Simulation summary

According to r²SCAN, antifluorite Li₂Te has a lattice constant a of 6.500 Å, a density of 3.423 g/cm³, a mean distance to the nearest neighbour of 2.814 Å, a shortest distance from Li to its first shell of neighbours of 2.814 Å and a longest distance from Li to its first shell of neighbours of 2.814 Å. As measured, Li2Te (Fm-3m) has a = 6.517 Å (antifluorite) and a density of 3.39 g/cm³ (fluorite, X-ray).